Simulation summary

| Crystal | Symmetry | Method | Remark | Result |
|---|---|---|---|---|
| Hf$_8$Ge$_{13}$Te$_3$ | P$\bar{1}$, triclinic | DFT-r2SCAN | - | total magnetic moment per atom 0.00 μB per atom |
| (210) Ba$_2$Ge surface | Pnma, orthorhombic | r²SCAN+rVV10 | - | specific surface energy 0.65 J/m² |
| MgRh$_2$Sn | Fm$\bar{3}$m, cubic | DFT-r2SCAN | - | E$_f$ -0.67 eV atom⁻¹ |
| SnSe with Na impurities at 10^18.35 cm⁻³, grown at 300 °C under conditions corresponding to 0.98 on a scale from anion-poor (0) to anion-rich (1) | - | VASP (PBEsol with hybrid band edges) | an upper limit | log₁₀ of the concentration of compensating charges in cm⁻³ 12 |
| V9Pt | P4/m | DFT-PBE | - | ρ$_{calc}$ 8.00 g cm⁻³; formation energy with respect to competing phases 2 meV/atom; cohesive energy E$_c$ 5.59 eV atom⁻¹; density of states at the Fermi level 0.99 per eV per atom |
| InP (dopant: Cd, doping level: 1×10¹³/cm³, strain: +0.58%) | - | effective-mass theory with HSE06 parameters and dopant level, in ionisation statistics | - | dopant freeze-out temperature 46.5 K |
| AlSi38BC38N2 | Pm | DFT-r2SCAN | - | computed E$_{gap}$ 2.73 eV |
| In$_2$PAs grown cation-first on AlGaSb$_2$ that is strained by +0.25% | - | VASP (LAK) | positive if it keeps its carrier in the second material | valence band offset 0.495 eV; conduction band edge discontinuity at the interface -0.491 eV |